TaNbSb2 (Imm2, no. 44); PBEsol (remark: doubtful); G_VRH 55.44 GPa; Hill-averaged Young's modulus 147.3 GPa; VRH Poisson's ratio 0.328; polycrystalline P-wave velocity 4.600 km/s; S-wave velocity of the polycrystalline material 2.326 km/s; Debye temperature Θ_D from the average sound velocity 281.6 K
TiSiGeNbO8 (I-4m2, no. 119); MACE-MPA-0 (machine-learned potential); G_VRH 73.11 GPa; Hill-averaged Young's modulus 194.5 GPa; elastic stiffness c11 319.3 GPa; elastic stiffness c12 87.41 GPa; elastic stiffness c13 134.6 GPa; elastic stiffness c33 392.5 GPa